Calculated properties

## Cd3SSeTe (Imm2), neutral Te-on-S antisite defect (Te_{S}), 30-atom cell, from the pure elements
PET-OMat-S (machine-learned potential) results
defect formation enthalpy ΔH_f: 0.36 eV

## ordered GaSe0.5S0.5 (P-3m1), neutral vacancy on the Ga sublattice (V_{Ga}) (next to 1 Ga and 3 Se), 32-atom cell, from the pure elements
PBE+D3(BJ) results
defect formation enthalpy ΔH_f: 2.92 eV

## L10 PdPt, neutral Pt-on-Pd antisite defect (Pt_{Pd}), 32-atom cell, Pt-rich
r²SCAN+D3(BJ)-ATM results
defect formation enthalpy ΔH_f: -0.05 eV

## InGa3Al2N6 (P3m1), neutral N self-interstitial (N_{i}), 36-atom cell, from the pure elements
r2SCAN results
remark: doubtful: it includes the strain energy of another functional's geometry
defect formation enthalpy ΔH_f: 3.60 eV

## ZrNbCN (P4/mmm), neutral vacancy on the N sublattice (V_{N}), 32-atom cell, from the pure elements
PBEsol results
defect formation enthalpy ΔH_f: 3.15 eV

## MoSSe (P-6m2), neutral vacancy on the Se sublattice (V_{Se}), 24-atom cell, from the pure elements
PET-MAD-S 1.6+D3(BJ) (machine-learned potential) results
defect formation enthalpy ΔH_f: 2.82 eV

## ordered Ta0.75Nb0.25NO (Cm), neutral Ta self-interstitial (Ta_{i}), 36-atom cell, from the pure elements
PBEsol results
defect formation enthalpy ΔH_f: 1.00 eV

## ordered AlP0.5Sb0.5 (R3m), neutral Al-on-Sb antisite defect (Al_{Sb}), 28-atom cell, from the pure elements
PET-OMat-S (machine-learned potential) results
defect formation enthalpy ΔH_f: 1.98 eV

## Cd2TiSnO6 (R3), neutral vacancy on the Cd sublattice (V_{Cd}) (site 1 of 2), 40-atom cell, from the pure elements
LAK results
remark: doubtful: it includes the strain energy of another functional's geometry
defect formation enthalpy ΔH_f: 6.20 eV

## ordered Hf0.5Zr0.5C (P4/nmm), neutral vacancy on the C sublattice (V_{C}) (next to 5 Hf and 1 Zr), 32-atom cell, from the pure elements
PBEsol results
defect formation enthalpy ΔH_f: 1.41 eV

## BiSbSeTe2, neutral vacancy on the Te sublattice (V_{Te}) (next to 3 Sb) in a sheet, 35-atom cell, from the pure elements
PBE results
defect formation enthalpy ΔH_f: 1.43 eV

## ordered Sn0.1Si0.4Ge0.5 (Cm), neutral vacancy on the Si sublattice (V_{Si}) (site 2 of 2), 30-atom cell, from the pure elements
PBE results
remark: doubtful: it includes the strain energy of another functional's geometry
defect formation enthalpy ΔH_f: 1.96 eV

## NiSnO2Cl2 (Pmm2), neutral Ni vacancy, 24-atom cell, from the pure elements
rev-vdW-DF2 results
defect formation enthalpy ΔH_f: 1.58 eV

## NiAl7 (C2/m), neutral H in an interstitial position (H_{i}), 32-atom cell, from the pure elements
PBEsol results
defect formation enthalpy ΔH_f: 0.50 eV

## ordered BaZr0.5Ti0.5O3 (Amm2), neutral Ba self-interstitial (Ba_{i}), 30-atom cell, from the pure elements
PBEsol results
remark: doubtful
defect formation enthalpy ΔH_f: 9.59 eV

## SbTe2I (Pmma), neutral vacancy on the Sb sublattice (V_{Sb}), 32-atom cell, from the pure elements
PBEsol results
remark: doubtful
defect formation enthalpy ΔH_f: 0.77 eV

## PtPdSe2S2 (P2_1), neutral vacancy on the Se sublattice (V_{Se}) (site 1 of 2), 24-atom cell, from the pure elements
PBE results
remark: doubtful: it includes the strain energy of another functional's geometry
defect formation enthalpy ΔH_f: 2.13 eV

## C15 MgCu2, neutral Mg-on-Cu antisite defect (Mg_{Cu}), 24-atom cell, Cu-rich
r2SCAN results
defect formation enthalpy ΔH_f: 0.89 eV

## beta-Si3N4, neutral vacancy on the N sublattice (V_{N}) (site 1 of 2), 42-atom cell, Si-rich
PBEsol results
defect formation enthalpy ΔH_f: 3.62 eV

## InAuAl2P4 (Pmm2), neutral P vacancy (next to 2 Al and 2 Au), 32-atom cell, from the pure elements
revPBE+D3(BJ) results
remark: doubtful: it includes the strain energy of another functional's geometry
defect formation enthalpy ΔH_f: 1.98 eV

## GaB2As3 (Cm), neutral vacancy on the As sublattice (V_{As}) (3-fold site), 30-atom cell, from the pure elements
PET-MAD-S 1.6 (machine-learned potential) results
defect formation enthalpy ΔH_f: 2.86 eV

## Au3Ag3In2 (P2), neutral vacancy on the In sublattice (V_{In}), 32-atom cell, from the pure elements
PBEsol results
defect formation enthalpy ΔH_f: 0.26 eV

## paramelaconite (Cu4O3), neutral vacancy on the Cu sublattice (V_{Cu}) (2-fold site), 28-atom cell, Cu-rich
SevenNet-0 (machine-learned potential) results
defect formation enthalpy ΔH_f: 0.68 eV

## Co4Al3Fe (Im-3m), neutral Co-on-Al antisite defect (Co_{Al}), 32-atom cell, from the pure elements
PET-OMat-S (machine-learned potential) results
defect formation enthalpy ΔH_f: 1.65 eV

## GeSi2N4 (Cc), neutral Si-on-Ge antisite defect (Si_{Ge}), 28-atom cell, from the pure elements
PBE+D3(BJ) results
remark: doubtful: it includes the strain energy of another functional's geometry
defect formation enthalpy ΔH_f: -2.37 eV

## ordered Ga0.5Al0.5As0.5Sb0.5 (R3m), neutral As-on-Ga antisite defect (As_{Ga}), under +0.8% of biaxial strain in the (0001) plane (on the ordered crystal's own axes), 28-atom cell, from the pure elements
MACE-MPA-0+D3(BJ) (machine-learned potential) results
defect formation enthalpy ΔH_f: 1.17 eV

## TlVC2 (R3m), neutral vacancy on the Tl sublattice (v_{Tl}), 28-atom cell, from the pure elements
MACE-MPA-0+D3(BJ) (machine-learned potential) results
remark: doubtful: it relaxed to a cell whose proportions differ from the given one's by over 8%
defect formation enthalpy ΔH_f: 1.05 eV

## anatase-type ZrO2 (I4_1/amd), neutral vacancy on the O sublattice (V_{O}), 30-atom cell, O-rich
PBE results
defect formation enthalpy ΔH_f: 6.29 eV

## Sb3GaSe4Te2, neutral Te-on-Sb antisite defect (Te_{Sb}) (next to 6 Se) in a sheet, 20-atom cell, from the pure elements
SevenNet-l3i5 (machine-learned potential) results
defect formation enthalpy ΔH_f: 0.71 eV

## Ba2LaTaO6 (C2/m), neutral Ta self-interstitial (Ta_{i}), 30-atom cell, from the pure elements
PBEsol results
defect formation enthalpy ΔH_f: 7.19 eV

## layered hexagonal AlN (P63/mmc), neutral N vacancy, 32-atom cell, N-rich
PBE results
defect formation enthalpy ΔH_f: 5.19 eV

## ordered CuMnAs0.5Sb0.5 (P4mm), neutral vacancy on the Mn sublattice (V_{Mn}) (next to 1 As, 4 Cu and 4 Sb), 24-atom cell, from the pure elements
MACE-MPA-0 (machine-learned potential) results
remark: not the ground state
defect formation enthalpy ΔH_f: -0.59 eV